Computed values

Fe₉O₁₀ (#2) was studied in r²SCAN+U, where its volumetric mass density equals 5.58 g/cm3 and its energy above the convex hull of competing phases equals 50 meV/atom.
Within DFT-r2SCAN, KMn2AsS (Cmcm) is found to have a volumetric mass density of 3.69 g/cm3, an energy above the convex hull of competing phases of -31 meV/atom and a cohesive energy of 3.57 eV/atom.